## tetragonal GeO2Sn (P4mm, No. 99)
PBE+rVV10L results
m_e*: 0.30 m_e

## BaBiO2Cl (Cmcm), +2% biaxial strain in the (001) plane
r²SCAN+D4 results
m_e*: 0.84 m_e

## monoclinic O9Pb3SnTi2 (Cm, No. 8), under +1.5% shear between [001] and [010]
r²SCAN results
m_e*: 1.48 m_e

## cubic titanium orthosilicate (F-43m, No. 216)
r²SCAN results
m_e*: 3.93 m_e

## zinc-blende SiGe (F-43m)
optB86b-vdW results
remark: doubtful: the k-points may have missed a band edge, or a crossing of bands
m_e*: 0.28 m_e

## rhombohedral GeN4Si2 (R3m, No. 160), under 4 GPa pressure
LDA results
m_e*: 0.37 m_e

## trigonal AlAs2Ga (P3m1, No. 156), biaxially strained by -0.75% in the (0001) plane
GGA-PBE results
m_e*: 0.07 m_e

## SrPbTi2O6 (P4/mmm), -1.2% biaxial strain in the (001) plane
RPBE results
remark: doubtful
m_e*: 0.64 m_e

## perovskite GaO3Y (Pnma, No. 62)
r²SCAN+rVV10 results
m_e*: 0.47 m_e

## cubic tungsten trioxide (Pm-3m, No. 221), +1.5% biaxial strain in (110), no Poisson relaxation
GGA-PBE results
remark: doubtful
m_e*: 0.24 m_e
measured: unstrained WO3 (P21/c): electron mass 0.9 m_e (298 K, approximate value)

## trigonal Mo2S3Se (P3m1, No. 156), under +3.6% shear between [11-20] and [0001]
PBE+D3(BJ) results
remark: doubtful
m_e*: 0.57 m_e

## α-silicon nitride, biaxially strained by +1% in the (0001) plane
PBE+D3(BJ) results
m_e*: 0.73 m_e
measured: Si3N4 (amorphous): electron mass 0.5 m_e (film, approximate value)

## monoclinic Ca4GeN4 (P21/c, No. 14), biaxially strained by -3% in the (010) plane
r²SCAN results
m_e*: 0.40 m_e

## rhombohedral GeHfO8Si2 (R3m, No. 160)
GGA-PBE results
m_e*: 0.62 m_e

## antimony trichloride, 2D sheet
GGA-PBE results
m_e*: 0.73 m_e

## monoclinic S3Se5Sn4 (Cm, No. 8), ε = +4.5% along [001], all other strain components zero
PBE+D3(BJ) results
remark: doubtful
m_e*: 0.45 m_e